Crystal, Symmetry, System, Method, Quadrupole coupling eQVzz/h of ⁹¹Zr [MHz], Net spin on the atom (in its Voronoi cell) [electrons]
monoclinic ZrO2, P21/c, "Ta on Zr's site next to Y on Zr's site, charge +1, spin 1/2, about C1 symmetry, nucleus: Zr with 7 O at 2.03 to 2.34 Å, 2.17 Å from the atom with the most spin", DD-PBE0 on HSE06 geometries, 24.0, -0.015